Calculated properties

Crystal & Symmetry & System & Method & Result \\
\hline
Ba7Ir6O19(001) surface & No. 12 & terminated by Ba over O & r2SCAN & surface energy 0.6 J/m² \\
BaCuSb(0001) surface & No. 194 & terminated by half a plane of Ba over CuSb & r²SCAN+rVV10 & direction-averaged surface stress (tensile positive) 0.3 N/m \\